Formula, Space group, Case, Method, Remark, Result
Au, -, "(111) film, about 12 Å thick", GGA-PBEsol, -, density of states within about 0.2 eV of the Fermi level 0.310 states/eV per atom
rhombohedral Ta3 Zr2 (0001) surface, R-3m, slab thickness = 14.6 Å, GGA-PBEsol, -, density of states within about 0.2 eV of the Fermi level 1.520 states/eV per atom
Td-tungsten ditelluride, -, "freestanding sheet, 2-layer", DFT-LDA, doubtful, density of states within about 0.2 eV of the Fermi level 0.195 states/eV per atom
IrGe, Pnma, -, rev-vdW-DF2, -, density of states within about 0.2 eV of the Fermi level 0.582 states/eV per atom
tetragonal Mn1 Na1 P1 (100) surface, P4/nmm, slab thickness = 5.6 Å, r²SCAN, -, density of states within about 0.2 eV of the Fermi level 0.434 states/eV per atom; spin polarisation near the Fermi level 32.85 %; largest spin moment on one atom 2.985 μB
rhombohedral silver (Ag), R-3m, "(10-11) surface plane, slab thickness = 9.8 Å", GGA-PBEsol, -, density of states within about 0.2 eV of the Fermi level 0.281 states/eV per atom
tetragonal Ag1 Al1 Cu1 (100) surface, I4mm, slab thickness = 4.7 Å, GGA-PBE, doubtful, density of states within about 0.2 eV of the Fermi level 0.346 states/eV per atom
trigonal Cu1 Ga1 O1 S1 (11-20) surface, P3m1, slab thickness = 6.9 Å, PBEsol+D3(BJ), doubtful, density of states within about 0.2 eV of the Fermi level 0.225 states/eV per atom